Computed values

We ran rev-vdW-DF2 on Ge2SbScTe5 (P3m1) and found that its unit cell dimension a is 4.215 Å, its c lattice constant is 17.05 Å, its theoretical density is 6.014 g/cm3 and its mean nearest-neighbor separation is 2.932 Å.
When unstrained Ir (native iridium, Fm-3m) is measured, the density is 22.65 g/cm³. When hcp Ir ((11-20)-plane biaxial strain: -1.5%) is calculated with PBE, the unit cell dimension a is 2.726 Å, the c lattice constant is 4.379 Å, the theoretical density is 22.36 g/cm3, the mean nearest-neighbor separation is 2.697 Å, the smallest first-neighbour distance of iridium is 2.697 Å and the longest Ir bond length in the first coordination shell is 2.781 Å.
We ran PBE on Bi4PO4Cl (C2/m) and found that its unit cell dimension a is 12.61 Å, its unit-cell edge length b is 3.885 Å, its c lattice constant is 8.140 Å, its theoretical density is 8.227 g/cm3, its mean nearest-neighbor separation is 2.405 Å and its ∠(a, c) of the conventional cell is 101.9 degrees.
We ran PBE+U on KTl6VO6 (R-3m) and found that its unit cell dimension a is 10.53 Å and its c lattice constant is 10.31 Å.
When TaNbO5 (P21/m) ((001)-plane biaxial strain: +1.5%) is calculated with PBE, the unit cell dimension a is 3.930 Å, the unit-cell edge length b is 7.870 Å, the c lattice constant is 6.800 Å, the theoretical density is 5.833 g/cm3, the mean nearest-neighbor separation is 1.951 Å and the smallest first-neighbour distance of niobium is 1.879 Å.
When Nb2RhCoAl4 (R-3m) (pressure: 12 GPa) is calculated with PBE, the unit cell dimension a is 4.293 Å, the c lattice constant is 20.99 Å, the theoretical density is 6.776 g/cm3, the mean nearest-neighbor separation is 2.597 Å and the average of the 14 shortest interatomic distances from the Nb site is 2.802 Å.
We ran PBEsol on CdZnTe2 (P3m1) and found that its unit cell dimension a is 4.410 Å, its c lattice constant is 7.301 Å, its theoretical density is 5.846 g/cm3, its mean nearest-neighbor separation is 2.673 Å and its shortest Cd–X distance (X any atom) is 2.764 Å.
We ran PBE+D3(BJ) on Al2B2N2AsP (P-6m2) and found that its unit cell dimension a is 3.206 Å, its c lattice constant is 13.04 Å, its theoretical density is 2.997 g/cm3, its mean nearest-neighbor separation is 1.851 Å, its smallest first-neighbour distance of arsenic is 1.851 Å and its longest As bond length in the first coordination shell is 1.851 Å.
When In4GaP3As2 (R3m) is calculated with PBEsol, the unit cell dimension a is 4.153 Å, the c lattice constant is 51.07 Å, the theoretical density is 5.039 g/cm3 and the mean nearest-neighbor separation is 2.522 Å.
When Na2Mn2Si2O7 (Ama2) is calculated with PBE+U, the unit cell dimension a is 13.90 Å, the unit-cell edge length b is 9.674 Å and the c lattice constant is 5.269 Å.
In the lab, Ti (P63/mmc) shows a density of 4.5 g/cm³ (298 K). In the lab, Ti (fcc, Fm-3m) shows a = 4.02 Å (film, nanostructure, nanocrystalline, initial growth stage, ion-beam sputtered). When Ti (Fm-3m) is calculated with PBEsol, the unit cell dimension a is 4.054 Å, the theoretical density is 4.772 g/cm3 and the mean nearest-neighbor separation is 2.867 Å.
As measured, unstrained Nd2CuO4 (tetragonal, I4/mmm) has a = 3.944 Å and a density of 7.3 g/cm³. When Nd2CuO4 (I4/mmm) ((001)-plane biaxial strain: +1.5%) is calculated with PBEsol, the unit cell dimension a is 3.950 Å, the c lattice constant is 11.64 Å, the theoretical density is 7.603 g/cm3, the mean nearest-neighbor separation is 2.168 Å, the smallest first-neighbour distance of neodymium is 2.312 Å and the longest Nd bond length in the first coordination shell is 2.612 Å.